We ran HSE on the neutral point defect V_Fr in Cu₃FrS₂ [P3̄m1] (36-atom cell) (remark: doubtful: the run may have ended in a false, metastable or unconverged electronic or spin state) and found that its computed energy of the lowest unoccupied state relative to the highest occupied state is 0.000 eV.
When the point defect Sb_Te in Ge₇S₂Se₄Te [R3m] (1 in 4) is calculated with HSE, the computed energy of the lowest unoccupied state relative to the highest occupied state is 0.000 eV.
We ran GGA-PBEsol on Bi substituting for Co in Li2CoSnS4 [Pc] (1 in 4) and found that its computed energy of the lowest unoccupied state relative to the highest occupied state is 0.000 eV.
We ran HISS on Sb4Te3 [R-3m] and found that its computed energy of the lowest unoccupied state relative to the highest occupied state is 0.038 eV.